Co1 Mn2 O6 W1 (R3) | r2SCAN+U | atomic volume: 11.3 Å³ per atom
Co2HfGe (Fm-3m), (331) surface | r2SCAN meta-GGA | surface energy: 2.27 J m-2